First-principles data

When Mo2ZnLi2N4 (P63mc, #186) is calculated with PBEsol, the computed band-gap energy is 0.00 eV.
When Cu2NaSe2 (C2/m, #12) is calculated with r2SCAN+rVV10, the formation energy from the elements is -0.49 eV/atom.